orthorhombic Si₂ON₂ (disilicon dinitride oxide) in #36, Ni on the Si site by DD-RSH-CAM (remark: the carriers may be the host's own; a charge may not be stable; this method missed its lab check) → most positive stable charge state 2 e
3C-SiC in F-43m, Nb on C's site by DD-RSH-CAM (remark: a further charge may be stable) → most positive stable charge state 3 e, lowest thermodynamically stable charge state 0.00 e
rutile GeO2 in P42/mnm, Na on Ge's site by DD-RSH-CAM (remark: a further charge may be stable) → most positive stable charge state 0.00 e, lowest thermodynamically stable charge state -3 e
diamond-cubic Ge in Fd-3m, W on Ge's site by r2SCAN with HSE06 band edges (remark: a charge may not be stable; a further charge may be stable; this method missed its lab check) → most positive stable charge state 0.00 e, lowest thermodynamically stable charge state -1 e
α-tin monoxide in #129, interstitial Ti atom by DD-RSH-CAM (remark: a lower state may be missing; a further charge may be stable; this method missed its lab check) → most positive stable charge state 2 e, lowest thermodynamically stable charge state 0.00 e
zinc-blende GaP in F-43m, C on Ga's site by HSE06 (remark: this method missed its lab check) → most positive stable charge state 1 e, lowest thermodynamically stable charge state -1 e
α-arsenic telluride, I on the Te site, 4i Wyckoff site, 3 As neighbours, mean distance 2.82 Å by r2SCAN+rVV10 with HSE06 band edges (remark: a lower state may be missing; a further charge may be stable; this method missed its lab check) → most positive stable charge state 1 e, lowest thermodynamically stable charge state -1 e
3R-molybdenum disulfide in #160, P on the Mo site by DD-RSH-CAM (remark: this method missed its lab check) → most positive stable charge state 0.00 e, lowest thermodynamically stable charge state -1 e